Computed values

Ag1 Au5 Sn2 in I4/mmm, #139
functional: HSE06
density of states within about 0.2 eV of the Fermi level: 0.319 states/eV per atom

Bi2 O2 Te1 in I4/mmm, #139, uniaxially strained by +1% along [001]
functional: PBEsol
density of states within about 0.2 eV of the Fermi level: 0.063 states/eV per atom
energy relative to the unstrained cell: 0.507 meV/atom
uniaxial stress, positive in tension: 0.787 GPa